Calculated properties

KZn₄P₃ (space group R3̄m), Zn self-interstitial (Znᵢ), under the most favorable growth conditions for the defect | r2SCAN with HSE06 band edges (remark: further charges may be stable) | formation energy with Fermi level at valence band top (charge +2): 0.65 eV | formation energy with Fermi level at valence band top (charge 0): 2.00 eV
RbDyO2 (space group R-3m), interstitial H, in the growth that favours it most | r2SCAN with HSE06 band edges | formation energy with Fermi level at valence band top (charge +1): -1.47 eV | formation energy with Fermi level at valence band top (charge -1): 5.70 eV